Calculated properties

Q: What does r²SCAN+rVV10 with HSE06 band edges give for R-3m RbNdSe2(10-14) on R-3m RbSmSe2(10-14) (remark: 4f levels left out)?
A: The ΔE_v (RbNdSe2 relative to RbSmSe2) is -0.149 eV and the ΔE_c (RbNdSe2 relative to RbSmSe2) is -0.152 eV.

Task: estimate the r²SCAN+rVV10 result for a hexagonal Be(0001)/tetragonal MgF2(100) stack.
Answer: minimum distance across the interface d_min 1.69 Å and interfacial dipole energy 0.705 eV

Task: estimate the DFT (r2SCAN) result for the (11-20) surface of NaBaHg6 [P-6m2].
Answer: workfunction 3.33 eV

Task: estimate the r²SCAN+rVV10 result for a cubic CoAl(110)/orthorhombic Cr3C2(001) stack.
Answer: work of interfacial separation 4.27 J/m², minimum distance across the interface d_min 2.04 Å and ΔΦ (CoAl relative to Cr3C2) 0.232 eV